Calculated properties

hexagonal Ti2GaN(0001) on top of monoclinic LuNbO4(110) by r²SCAN+rVV10 → shortest interatomic distance across the interface 1.96 Å, interfacial dipole energy 2.93 eV